DFT results

| crystal | space group | system | functional | remark | result |
|---|---|---|---|---|---|
| LuYN2 | No. 164 | P = 4 GPa | MS1 | doubtful | absorption index k at 589 nm 0.834 |
| NiCuRh8 | No. 123 | - | r2SCAN | doubtful: two programs disagree under PBEsol | absorption index k at 589 nm 5.852 |
| WMoIn2N6 | No. 146 | - | r2SCAN | doubtful: two programs disagree under PBEsol | absorption index k at 589 nm 0.244 |
| Lu2S3 | No. 62 | - | HSE06+D3(BJ) | doubtful | absorption index k at 589 nm 0.060 |
| Ga5In3As7Sb | No. 6 | - | r2SCAN | doubtful | absorption index k at 589 nm 0.940 |
| Cd3HgS3Se | P4/mmm | - | WC | doubtful | absorption index k at 589 nm 0.535 |
| Mg2GeO4 | C2/m | on the lattice of Mg2SnO4 | TPSS | - | absorption index k at 589 nm 0.000 |
| CoHfC2 | No. 129 | - | r2SCAN | doubtful: two programs disagree under PBEsol | absorption index k at 589 nm 2.413; absorption index k at 193 nm 2.134 |